Calculated properties

compound	space group	functional	remark	result
Pd2Ca4N	I4/mmm	HSE12s	-	density of states within about 0.4 eV of the Fermi level 0.385 states/eV per atom
Zr3GaSe	Cmcm	MACE-MPA-0 (machine-learned potential)	doubtful: it relaxed to a cell whose proportions differ from the given one's by over 8%	volume 20.9 Å³/atom
Ta2Se	P4/nmm	HSE12s	-	density of states within about 0.4 eV of the Fermi level 0.505 states/eV per atom
CoIr3Pt4Si4	I-42m	r²SCAN	-	density of states within about 0.4 eV of the Fermi level 0.517 states/eV per atom; energy of mixing from CoPtSi and IrPtSi in the P4/nmm structure 3.127 meV/atom